Simulation summary

1. CaHN (Pnma): DFT-PBEsol (remark: without LO-TO splitting) highest Γ-point phonon frequency 3231 cm^-1
2. MgBe2ZnSe4 (P-42m): PET-OMat-S (machine-learned potential) (remark: without LO-TO splitting) highest Γ-point phonon frequency 501 cm^-1
3. V$_2$B$_3$ (Cmcm), under biaxial strain of +1% in the (001) plane: DFT-PBEsol (remark: without LO-TO splitting) highest Γ-point phonon frequency 938 cm^-1
4. W$_2$IrCo (I4/mmm): vdW-DF-cx (remark: without LO-TO splitting) highest Γ-point phonon frequency 233 cm^-1
5. Zr4Ta4AgAu3 (I4mm): DFT-r2SCAN (remark: without LO-TO splitting) highest Γ-point phonon frequency 197 cm^-1
6. InGa$_3$N$_3$As (P3m1): PET-OMAD-S (machine-learned potential) (remark: without LO-TO splitting) highest Γ-point phonon frequency 619 cm^-1
7. Pt$_5$GaP (P4/mmm), uniaxial strain ε = -4.5% along [110]: DFT-HSE06 (remark: without LO-TO splitting) highest Γ-point phonon frequency 380 cm^-1
8. V$_2$Co$_3$ (I4/mmm), pressure: 8 GPa: DFT-PBEsol (remark: without LO-TO splitting) highest Γ-point phonon frequency 321 cm^-1
9. K2NiF4-type Ba$_2$ZrO$_4$, under biaxial strain of -3% in the (001) plane: DFT-PBEsol (remark: without LO-TO splitting) highest Γ-point phonon frequency 625 cm^-1
10. YHfNbO$_6$ (P$\bar{3}$1c): SevenNet-0 (machine-learned potential) (remark: without LO-TO splitting) highest Γ-point phonon frequency 676 cm^-1
11. Zr$_2$InC (R3m): DFT-PBEsol (remark: without LO-TO splitting) highest Γ-point phonon frequency 585 cm^-1
12. Pt2AuAl (P4/mmm): optB88-vdW (remark: without LO-TO splitting) highest Γ-point phonon frequency 205 cm^-1
13. Ga2MoWO8F2 (P-4m2), +0.8% uniaxial strain along [100]: DFT-r2SCAN (remark: without LO-TO splitting) highest Γ-point phonon frequency 1020 cm^-1
14. LaPdSi (I4$_1$md), uniaxial strain ε = +1.5% along [110]: DFT-r2SCAN (remark: without LO-TO splitting) highest Γ-point phonon frequency 304 cm^-1
15. CoGe2 (Fm-3m): DFT-r2SCAN (remark: without LO-TO splitting) highest Γ-point phonon frequency 222 cm^-1
16. In$_3$Ga$_3$Al$_2$N$_8$ (R3m): DFT-PBEsol (remark: without LO-TO splitting) highest Γ-point phonon frequency 795 cm^-1